Calculated properties

With r2SCAN+U, quasi-harmonic to first order, we obtain for manganese oxide (Mn₅O₈) [C2/m] a c-axis thermal expansion coefficient at room temperature (r2SCAN+U) of 7.0 ppm/K.